Simulation summary

RuAl (110) surface, bare before adsorption, with 16.0 × 10¹⁴ O atoms/cm² adsorbed, 1.00 nm² cell by r2SCAN+rVV10 (remark: a rebuilt layer, which a real surface needn't reach; from a provisional projection; r2SCAN+rVV10's magnetism here may be an artefact) → average Al-Ru back-bond ICOHP before surface modification (bonds that stay intact, surface Al that receives 3 added O) -1.80 eV, final-state average ICOHP of the unbroken back bonds to Ru of surface Al atoms having 3 added O neighbors -1.47 eV
O adsorbed on clean Ru(0001), coverage 11.9 nm⁻², 0.76 nm² cell by r2SCAN+rVV10 (remark: from a provisional projection) → ICOHP_avg,before of retained Ru–Ru back bonds for surface Ru that ends up bonded to 2 added O -1.57 eV, avg. ICOHP (Ru–Ru back bonds, intact), after modification, surface Ru bound to 2 added O -1.30 eV